Mo4Se4TeS3 [Cm]; PBE+D3(BJ); a: 26.09 Å; b-axis length: 3.256 Å; unit cell dimension c: 5.621 Å; theoretical density: 6.578 g/cm3; average nearest-neighbour interatomic distance: 2.488 Å; lattice parameter β (conventional cell): 102.4 degrees
wurtzite GaN; GFN1-xTB (tight binding); bulk elastic modulus: 97 GPa; vs lab value: bulk modulus = 203 GPa (wurtzite)
w-BN, [1-100] axis strained by +2.4%, remaining dimensions unchanged; PBE; electron band mass: 0.42 m0
W2MoGeSi5 [Cm]; r2SCAN+rVV10; computed E_gap: 0.0 eV